| formula | system | method | remark | shortest O-Cu distance [Å] | Bader charge of the O solute [e] | expansion normal to the boundary, relative to the clean one [Å] |
|---|---|---|---|---|---|---|
| O at the Σ7 (111) twist grain boundary in fcc Cu | interstitial, 2.58 solute atoms per nm² | r2SCAN | the solute changed the boundary's structure | 1.99 | -1.14 | 0.12 |